[optB88-vdW] Rb4ClBr3 (space group Pm-3m): ΔEf = -2.10 eV/atom
[PBEsol] WZr₂S₃Se₃ (space group P3m1) (remark: doubtful: it includes the strain energy of another functional's geometry): ΔEf = -1.10 eV/atom
[mBEEF] Bi2Si2O7 (space group C2/m): ΔEf = -2.28 eV/atom
[HSE06] Pb₂Sn₃HgS₆ (space group Cm): ΔEf = -0.39 eV/atom
[optB88-vdW] NiPdGaAl (space group F-43m): ΔEf = -0.54 eV/atom
[LDA] Sc₄AsTe₃ (space group Cmmm): ΔEf = -1.31 eV/atom
[LAK] RbNaCu2Se2 (space group P-3m1) (remark: doubtful: it includes the strain energy of another functional's geometry): ΔEf = -0.79 eV/atom
[RPA@r2SCAN] HfPdZn₂ (space group F-43m): ΔEf = -0.41 eV/atom
[LDA] CsPbCO₃F (space group P-6m2) (remark: doubtful: it includes the strain energy of another functional's geometry): ΔEf = -2.01 eV/atom
[r2SCAN] In4PAsSb2 (space group P-4m2): ΔEf = -0.27 eV/atom
[rSCAN] Sr4BaS5 (space group I4/mmm) (remark: doubtful: it includes the strain energy of another functional's geometry): ΔEf = -2.43 eV/atom
[GAM] CsVF₃ (space group Pm-3m): ΔEf = -2.66 eV/atom
[r2SCAN] SnPb₃SeTe₃ (space group R3m) (remark: doubtful: it includes the strain energy of another functional's geometry): ΔEf = -0.48 eV/atom
[rSCAN] Pb₂SnZnSe₄ (space group Pm) (remark: doubtful: it includes the strain energy of another functional's geometry): ΔEf = -0.54 eV/atom
[PET-OMat-S (machine-learned potential)] HfZrCu (space group P4/mmm): ΔEf = -0.15 eV/atom
[r2SCAN] Ru₃RhAl₄ (space group Cmmm): ΔEf = -0.85 eV/atom